Calculated properties

CSn$_7$ (#25), +1.5% strain along the [001] axis, no transverse cell relaxation / DFT (PBEsol) / near-Fermi-level density of states (DOS, window half-width ≈ 0.2 eV) 0.228 states/eV per atom / energy relative to the unstrained structure 1.428 meV per atom / uniaxial tensile stress (negative in compression) 1.025 GPa
VRh3 (Pm-3m), +2.4% uniaxial strain along [001] / r2SCAN meta-GGA / calculated density 11.00 g/cc / avg. NN distance r$_{NN}$ 2.650 angstrom / distance from vanadium to the closest atom in its first coordination shell 2.650 angstrom / largest V–ligand distance in the first coordination shell 2.692 angstrom / average transverse strain -0.688 %
bromine(III) fluoride (#36) / DD-r2SCANH / calculated band gap E$_g$ 5.5 eV
CuZn$_5$ (#155) / HSE06 hybrid DFT / calculated band gap E$_g$ 0.0 eV